| Compound | Space group | Functional | Remark | Energy of mixing from Bi2Se3 and As2Se3 in the Pnma structure [meV/atom] |
|---|---|---|---|---|
| monoclinic Bi₅As₃Se₁₂ | Pm, #6 | hybrid DFT (HSE06) | doubtful: the cell and its end members may not have kept one structure | 26.41 |